Computed values

RbSnAs (R3m)
functional: PBEsol
average electron effective mass: 0.07 m₀

Pb5Hg2S6Se (Imm2)
functional: mTASK
average electron effective mass: 0.97 m₀

Tl5Cl2Br3 (C2/m)
functional: r2SCAN
remark: doubtful
average electron effective mass: 0.33 m₀

CsPbInCl6 (P312)
functional: r2SCAN+rVV10
average electron effective mass: 1.09 m₀

Sr4TeSe3 (R-3m)
functional: LDA
average electron effective mass: 0.35 m₀

Cs2CaBrClI2 (Immm)
functional: r2SCAN+D3(BJ)
average electron effective mass: 0.77 m₀

Mg6HfO8 (Fm-3m)
functional: LDA+U
average electron effective mass: 0.37 m₀

Mg3BN3 (P4/mmm)
functional: r2SCAN
average electron effective mass: 0.30 m₀

MgBeSi2As4 (I-4)
functional: r2SCAN+rVV10
average electron effective mass: 0.38 m₀

LiLaS2 (R3m)
functional: rSCAN
remark: doubtful
average electron effective mass: 1.12 m₀

InS3 (P1)
functional: r2SCAN+D3(BJ)
average electron effective mass: 0.42 m₀

CaBi2S4 (C2/m)
functional: r2SCAN+D4
average electron effective mass: 0.34 m₀

InGaSSe2 (Cc)
functional: r2SCAN+D4
average electron effective mass: 0.26 m₀

Ag3PS2Te2 (C2)
functional: PBEsol
remark: doubtful
average electron effective mass: 0.25 m₀

Cu2CaSiSe4 (I-42m)
functional: r2SCAN
average electron effective mass: 0.18 m₀

GaAlPSb (Pmm2)
functional: TM
average electron effective mass: 0.16 m₀

AlTlSb2 (I-42d)
functional: HSE03
remark: doubtful: the gap is so narrow that the bands may be inverted
average electron effective mass: 0.01 m₀

SrCaAsBr (R3m)
functional: HSE06
remark: doubtful
average electron effective mass: 0.27 m₀

LuAlBr4Cl2 (C2)
functional: r2SCAN+D3(BJ)-ATM+SOC
remark: doubtful
average electron effective mass: 0.81 m₀

KBa2AsO5 (Immm)
functional: PBEsol
average electron effective mass: 0.53 m₀

AgAlSiSe4 (I-4)
functional: r2SCAN
average electron effective mass: 0.23 m₀

CsKAuP (P21/m)
functional: r2SCAN
average electron effective mass: 0.37 m₀

In4AlAs2P3 (Imm2)
functional: HSE06
average electron effective mass: 0.08 m₀

Cu2ZnGeS3Te (Cm)
functional: N12
average electron effective mass: 0.13 m₀

NaBiTi2O6 (Imm2)
functional: r2SCAN
remark: doubtful
average electron effective mass: 0.94 m₀

NaAlS2 (C2/c)
functional: r2SCAN
average electron effective mass: 0.30 m₀

Cs2Pb2Cl5Br (Amm2)
functional: PBEsol
average electron effective mass: 0.30 m₀

KAuS2 (P4/mbm)
functional: LDA
average electron effective mass: 0.66 m₀

Ca2LaNbO6 (R3)
functional: r2SCAN
remark: doubtful
average electron effective mass: 2.73 m₀

Au2CaSiTe4 (I-42m)
functional: LDA+U
remark: doubtful: the gap is so narrow that the bands may be inverted
average electron effective mass: 0.06 m₀

Li2CdGeSe4 (I-42m)
functional: PBEsol+D3
average electron effective mass: 0.39 m₀

Cs3K2AgSb2 (R-3m)
functional: r2SCAN
average electron effective mass: 0.21 m₀